Q: What does r²SCAN give for the (10-12) surface of Sc2CSb (P63/mmc)?
A: The surface energy is 1.20 J m-2.

Q: What does r2SCAN+rVV10 give for the (21-31) surface of Ir3S8 (R-3)?
A: The surface energy is 1.22 J m-2.

Q: What does r²SCAN give for the (010) Ba₃Nb₁₆O₂₃ surface (Cmmm, no. 65)?
A: The surface energy is 0.83 J m-2.

Task: estimate the r²SCAN result for the (213̄0) Ba₃PbSn₁₂O₁₆ surface (P6̄, no. 174).
Answer: surface energy 0.45 J m-2

Task: estimate the r2SCAN+rVV10 result for the (211) surface of Mg3ZnSe4 (P-43m).
Answer: surface energy 0.81 J m-2

Q: What does r²SCAN give for the (110) surface of CaB6 (Pm-3m)?
A: The surface energy is 2.31 J m-2.

Task: estimate the r²SCAN result for the (001) Ce₄Ni₃Pt surface (Pmm2, no. 25).
Answer: surface energy 0.79 J m-2

Task: estimate the r²SCAN result for the (010) TmNi₃Zn₉ surface (C2/m, no. 12) (no spin).
Answer: surface energy 1.51 J m-2

Q: What does r²SCAN give for the (011) Ni₅Si₂ surface (Cccm, no. 66) (no spin)?
A: The surface energy is 2.11 J m-2.

Task: estimate the r²SCAN result for the (001) FeCo₂Sn₃ surface (Pmma, no. 51).
Answer: surface energy 1.06 J m-2

Task: estimate the r²SCAN result for the (001) surface of Sr6Nb2O11 (P1).
Answer: surface energy 1.00 J m-2

Q: What does r²SCAN give for the (112̄) SrBi₂ surface (P2₁/m, no. 11)?
A: The surface energy is 0.46 J m-2.